First-principles data

| formula | case | functional | remark | result |
|---|---|---|---|---|
| bare Mo(110) | reaction MoO2Cl2 → MoO2Cl* + Cl* at a full inhibitor layer of pyrrole (bound by pyrrole → C4H4N* + ½ H2; 4.6 per nm²), 1.54 nm² cell | optB88-vdW//r2SCAN+rVV10 | not checked against measurements; other bonds change too; the inhibitors move aside, over an unknown barrier | reaction energy before product desorption, relative to the separated reactants -1.28 eV |
| clean (0001) surface of ruthenium | reaction [C2H5O]* + Hf(OtBu)4 → OtBu* + [C2H5O]Hf(OtBu)3 (Hf(OtBu)4 = tetrakis(tert-butoxo)hafnium) at a full inhibitor layer of ethanol (bound by EtOH → C2H5O* + ½ H2; 5.7 per nm²), less one molecule per cell,, 1.57 nm² cell | rev-vdW-DF2//r2SCAN+rVV10 | not checked against measurements; the separated products may be too high | ΔE_r for non-interacting reactants going to non-interacting products 0.61 eV |